{"compound": "amorphous SiO2 with 4.1 OH per nm²", "system": "C atom (in a molecule with no bond to the surface; bonded to H, 2 C and Ru; C-C 1.43 to 1.52 Å, C-Ru 2.18 Å; one of 4 alike) of intact adsorbed (benzene)(1,3-cyclohexadiene)ruthenium, coverage 0.69 per nm²", "method": "r2SCAN ΔSCF on r2SCAN+rVV10 geometries", "remark": "not checked against measurements; one small patch, and a learned potential made the glass; the surface is metastable, as it has a lower form", "core-level C 1s binding-energy shift (relative to C bonded to H, 2 C and Ru in gaseous Ru(C6H6)(chd), 1.43, 1.52 and 2.16 Å from its heavy neighbours) [eV]": 0.14, "initial-state part of the C 1s shift (relative to C bonded to H, 2 C and Ru in gaseous Ru(C6H6)(chd), 1.43, 1.52 and 2.16 Å from its heavy neighbours) [eV]": 0.72, "final-state (screening) part of the C 1s shift (relative to C bonded to H, 2 C and Ru in gaseous Ru(C6H6)(chd), 1.43, 1.52 and 2.16 Å from its heavy neighbours) [eV]": -0.58}